DFT results

HfZr4O in C2/c / r²SCAN / ε″ (interband, 3 eV): 15 / ε″ (interband, 5 eV): 7.9
tetragonal LaFeBN in P4/nmm / r²SCAN / ε″ (interband, 0.5 eV): 45 / ε″ (interband, 0.75 eV): 30 / ε″ (interband, 1 eV): 27 / ε″ (interband, 1.25 eV): 18 / ε″ (interband, 1.5 eV): 12 / ε″ (interband, 2 eV): 14